Task: estimate the r2SCAN with HSE06 band edges result for the Pm(Lu) defect in LuNbO₄ (lutetium niobate) (P2/c) (under the most favorable growth conditions for the defect).
Answer: defect formation energy of the 0 charge state for EF at the valence band edge 0.22 eV

Task: estimate the r2SCAN with HSE06 band edges result for the Eu(Sr) defect in Be₂SrN₂ (I4/mcm) (under the most favorable growth conditions for the defect).
Answer: defect formation energy of the +1 charge state for EF at the valence band edge -1.47 eV and defect formation energy of the 0 charge state for EF at the valence band edge -0.02 eV

Q: What does r2SCAN+rVV10 with HSE06 band edges give for the Vac(Ba) defect in SnAg₂BaSe₄ (I222) (under the most favorable growth conditions for the defect)?
A: The defect formation energy of the 0 charge state for EF at the valence band edge is 0.41 eV, the defect formation energy of the -1 charge state for EF at the valence band edge is 0.44 eV and the defect formation energy of the -2 charge state for EF at the valence band edge is 0.57 eV.

Q: What does r2SCAN with HSE06 band edges give for the Li(Sr) defect in SrGa₂O₄ (strontium gallate) (P2₁/c) (4e position (0.22, 0.61, 0.23), grown under conditions most conducive to this defect) (remark: further charges may be stable)?
A: The defect formation energy of the +3 charge state for EF at the valence band edge is 2.55 eV, the defect formation energy of the +1 charge state for EF at the valence band edge is 2.40 eV, the defect formation energy of the 0 charge state for EF at the valence band edge is 2.13 eV and the defect formation energy of the -1 charge state for EF at the valence band edge is 3.73 eV.

Q: What does r2SCAN with HSE06 band edges give for the La(Ca) defect in langasite-type NbAl₃Ca₃Si₂O₁₄ (under the most favorable growth conditions for the defect) (remark: further charges may be stable)?
A: The defect formation energy of the +1 charge state for EF at the valence band edge is -3.85 eV and the defect formation energy of the 0 charge state for EF at the valence band edge is 0.38 eV.

Q: What does r2SCAN with HSE06 band edges give for the Cl(S) defect in In₆S₇ (hexaindium heptasulfide) (P2₁/m) (2e position (0.83, 0.25, 0.97), grown under conditions most conducive to this defect)?
A: The defect formation energy of the +1 charge state for EF at the valence band edge is -0.15 eV and the defect formation energy of the 0 charge state for EF at the valence band edge is 0.66 eV.

Task: estimate the r2SCAN+rVV10 with HSE06 band edges result for the Vac(Cl) defect in α-beryllium chloride (under the most favorable growth conditions for the defect).
Answer: defect formation energy of the +1 charge state for EF at the valence band edge -1.97 eV, defect formation energy of the 0 charge state for EF at the valence band edge 2.09 eV and defect formation energy of the -1 charge state for EF at the valence band edge 7.95 eV

Q: What does r2SCAN with HSE06 band edges give for the Hf(Sc) defect in HfScCuS₄ (Imma) (under the most favorable growth conditions for the defect) (remark: further charges may be stable; Its formation energy is below zero at every Fermi level, so either the crystal takes up this defect in bulk, or a competing phase that would limit it isn't listed)?
A: The defect formation energy of the +1 charge state for EF at the valence band edge is -1.10 eV and the defect formation energy of the 0 charge state for EF at the valence band edge is -0.21 eV.